| Compound | Symmetry | System | Functional | Remark | Result |
|---|---|---|---|---|---|
| Aurivillius-phase SrBi2Ta2O9 | Cmc21, no. 36 | bismuth-site phosphorus | HSE06 | - | closest phosphorus–oxygen distance, charge state +2 1.53 Å; displacement of P from the lattice site in charge state +2 0.72 Å; closest phosphorus–oxygen distance, charge state 0 1.49 Å; displacement of P from the lattice site in charge state 0 0.74 Å |
| otherwise H-terminated Si(110) | - | band of the symmetric stretch of H bonded to B and Ge (one mode per cell) at the reacting site after the step B2H6(g) → BH3* + BH3(g) (at two bonded surface atoms (bare Ge and bare Ge)), 1.3 nm² per periodic cell | PBEsol | not checked against measurements; the product may have lower forms | integrated IR absorption intensity per cell, polarised along the surface normal 3.1 km/mol |
| CH2CH2CO* → CHCH2CO* + H* on Ir(100) | - | - | optB88-vdW//rev-vdW-DF2 | not checked against measurements | surface reaction energy ΔE, each adsorbate in its own cell -0.17 eV |
| clean GaP(110) surface | - | etch step (*Br)2(*PH)GaBr → the surface without it + GaBr3(g) (GaBr3 leaving; once the site has reacted with 3 HBr), 1.25 nm² slab cell | r²SCAN+rVV10 | - | zero-point correction to the reaction energy to the separated products -0.04 eV |
| gas-phase dissociative electron attachment e⁻ + HiPr-fmd → CH3CHNCHNHCH(CH3)2⁻ + CH3 | - | parent molecule: N,N'-diisopropylformamidine | CCSD(T)//ωB97X-D3(BJ) | not checked against measurements | thermochemical onset at 0 K 3.29 eV |
| amorphous indium gallium zinc oxide with an atomic ratio of In:Ga:Zn = 1:2:1 | - | O atom (bonded to 1 In, 1 Ga and 1 Zn; 3.73 Å from the defect) at an O vacancy (charge +2; the missing O was bonded to 1 In, 1 Ga and 2 Zn; nearest metals Ga at 2.5 Å, In at 2.6 Å, Zn at 2.6 Å, Zn at 3.4 Å and Ga at 3.5 Å) | LAK on r²SCAN geometries | such values missed their lab check; a learned potential made the glass | ¹⁷O quadrupole coupling constant (C_Q) 5.13 MHz |
| 2H-AlN | - | pair made of aluminum-site germanium and aluminum-site titanium, charge -1, spin 1/2, about Cs symmetry, nucleus: Al with 4 N at 1.88 to 1.90 Å, 3.05 Å from the atom with the most spin, mean of 2 alike | HSE06 | the isotropic part lacks core polarization | smallest-magnitude principal value of the ²⁷Al hyperfine tensor 9.90 MHz; principal ²⁷Al hyperfine coupling of second-largest magnitude 10.9 MHz; principal ²⁷Al hyperfine coupling of largest magnitude 11.4 MHz |
| In-Ga-O in the amorphous phase (In:Ga at. ratio 1:2) | - | Ga atom (bonded to 5 O; to 4 O without the defect; 3.86 Å from the defect) at an O vacancy holding one H (charge +1; as H on metal; the missing O was bonded to 3 Ga; nearest metals Ga at 1.7 Å, Ga at 1.9 Å, Ga at 2.2 Å, In at 3.2 Å and Ga at 3.7 Å) | r²SCAN | such values missed their lab check; a learned potential made the glass; includes a lasting rearrangement of the glass; the sign means little, as η is near 1 | ⁷¹Ga NMR quadrupolar coupling parameter C_Q -18.3 MHz; ηQ 0.91 |